Simulation summary

Task: estimate the GGA-PBEsol result for a neutral Sn-on-Se antisite (site 2 of 2) in a sheet of Sn3S2Se4 (27-atom cell) (remark: doubtful).
Answer: EA 4.83 eV

Q: What does r²SCAN give for neutral antisite Pd on the Cd sublattice in orthorhombic Ca-Pd-Cd compound CaPdCd in Pnma (supercell size: 24 atoms)?
A: The density of states N(E) averaged over approximately E$_{F}$ ± 0.4 eV is 0.383 states/eV per atom.

Task: estimate the GGA-PBEsol result for tetragonal NaAlSe$_{2}$ (sodium aluminum selenide) in I-42d.
Answer: hole effective mass m$_{h}$* harmonically averaged over directions 0.549 m₀, C$_{11}$ 67.47 GPa, C$_{12}$ 25.55 GPa, C$_{13}$ 26.70 GPa and C$_{33}$ 24.17 GPa

Task: estimate the r2SCAN+rVV10 result for B6P5N in P-62m (remark: doubtful: the cell and its end members may not have kept one structure).
Answer: ΔH$_{mix}$ relative to BN (P63/mmc) and BP (P63/mmc) 156.1 meV atom⁻¹